| Formula | Symmetry | Case | Theory | Remark | Enthalpy of formation [eV per atom] |
|---|---|---|---|---|---|
| Al₂Cu₄NbTi | No. 123 | 2 + 2 superlattice | MACE-MPA-0 (machine-learned potential) | - | -0.17 |
| Ni₄PdFe | No. 164 | 1 + 1 superlattice | DFT (PBEsol) | - | 0.06 |
| PtYSiGe | No. 38 | 1 + 1 superlattice | OFR2 | doubtful: it includes the strain energy of another functional's geometry | -0.91 |
| TiNbFe3Pt3 | Pmm2 | 1 + 1 superlattice | MACE-MPA-0 (machine-learned potential) | - | -0.46 |
| Sc₂AgCuS₄ | No. 82 | 1 + 1 superlattice | rVV10 | - | -1.26 |
| Al₄Rh | No. 87 | - | BEEF-vdW | - | -0.41 |
| ordered Ta₀.₅Nb₀.₅Ir₃ | No. 187 | 1 + 1 superlattice | PET-OMat-S (machine-learned potential) | - | -0.64 |
| Cr2Ru2Fe2InGa | P-4m2 | 1 + 1 superlattice | DFT (r2SCAN) | doubtful | 0.18 |